Within PBE+U, Sr₆Y₂V₄O₁₅ (C2, no. 5) is found to have a magnetic moment of 0.00 μB per atom.